DFT results

r²SCAN+rVV10//rev-vdW-DF2 predicts that the reaction CH3CCHCCH3* → CH3CCH* + CH3C* on Al/Ni-terminated NiAl(110) (remark: not checked against measurements) has a ΔE_r (each adsorbed species calculated separately) of -0.28 eV.
r2SCAN gives B trapped at a vacancy of Si in RuSi (space group Pm-3m) (B next to 4 Ru and 1 Si) a q_Bader(B) of -0.15 e and a B Bader volume of 8.3 Å3.
r²SCAN+rVV10 predicts that a free-standing (101) film of 3 cation layers cut from polar orthorhombic (Pca21) HfO2 (polar axis c, bare, faces named by its polarization as cut) (remark: not checked against measurements; the film left that phase as it relaxed, and what it became depends on the search) has a slab energy in excess of the bulk crystal divided by the total area of both surfaces of 1.990 J m⁻², an E_rel (reference: bulk monoclinic P21/c) of 1551.5 meV per cation and an E_vac at the face with positive polarisation charge referenced to E_vac at the face with negative polarisation charge of 0.00 eV.
harmonic transition-state theory on RPBE//rev-vdW-DF2 predicts that the reaction Mo((CH3)3CN)2(N(CH3)2)2(NH)* + H* → Mo((CH3)3CN)2(N(CH3)2)(NH)* + HN(CH3)2* on Mo/N-terminated β-Mo2N(001) (remark: the program warned about an electronic state) has a log10 of the reverse rate constant in s⁻¹ at 300 °C, per site at unit coverages of -12.8.
r²SCAN+rVV10 predicts that the reaction P=O + NH3 → P(NH2)-OH of one molecule with one P=O bond in phosphosilicate glass (P/Si molar ratio 0.125, simulated as Si32P4O74) (at one typical double bond, 1.46 Å long, between O bonded to 1 P in all and the attacked P, whose O ligands lie at 1.46, 1.55, 1.57 and 1.58 Å) (remark: barely checked against measurements; the glass is a bond-switching model; other bonds change too; probably about 0.2 eV too low, to judge by coupled cluster on molecules; includes the molecule's move from another atom, where it may react more easily) has an energy barrier relative to the most stable pre-reaction complex at the bond of 1.64 eV.
HSE06 on r²SCAN geometries gives an In atom (bonded to 5 O; 3.89 Å from the defect) at an O vacancy (charge +2; the missing O was bonded to 1 Ga and 3 Zn; nearest metals Ga at 1.8 Å, Zn at 2.0 Å, Zn at 2.2 Å, Zn at 2.7 Å and In at 3.6 Å) in amorphous oxide with a metal composition of In:Ga:Zn = 2:1:2 (remark: such values missed their lab check, which had only other elements; a learned potential made the glass; the sign means little, as η is near 1) an indium-115 quadrupolar coupling C_Q of -260 MHz.
r2SCAN gives an H atom (of a hydroxyl; nearest O at 0.978 and 1.81 Å; its O has In at 2.12 Å (which has 5 O), In at 2.18 Å (5 O)) at an O vacancy holding two H (charge +2; as one H on metal and a hydroxyl; the missing O was bonded to 3 In and 1 Zn; nearest metals Zn at 1.9 Å, In at 2.2 Å, In at 2.2 Å, In at 2.7 Å and Zn at 3.3 Å) in amorphous InZnO_x (In/Zn = 1/1) (remark: such values missed their lab check, which had only other elements; a learned potential made the glass; the structure isn't a minimum in HSE06) a NQCC C_Q for ²H of 0.249 MHz and a η (EFG) of 0.07.
PBEsol predicts that rutile TiO2 ((001) film at -3% biaxial strain, space group P42/mnm, the ideal rutile cell's axes a ≤ b) (remark: not checked against measurements) has a lattice parameter a of 4.455 Å, a b lattice parameter of 4.455 Å, a unit-cell dimension c of 3.004 Å and a V/f.u. of 29.81 Å3.